Calculations on an O atom (bonded to 3 In and 1 Ga; 3.07 Å from the defect) at an O vacancy (charge 0; the missing O was bonded to 2 Ga and 1 Zn; nearest metals Zn at 1.5 Å, Ga at 1.6 Å, Ga at 2.3 Å, Ga at 2.5 Å and Ga at 3.4 Å) in amorphous indium gallium zinc oxide with an atomic ratio of In:Ga:Zn = 2:1:1 with r2SCAN (remark: such values missed their lab check; a learned potential made the glass) yield a ¹⁷O quadrupolar coupling constant C_Q of 1.97 MHz and an asymmetry parameter of the nuclear quadrupole interaction of 0.87.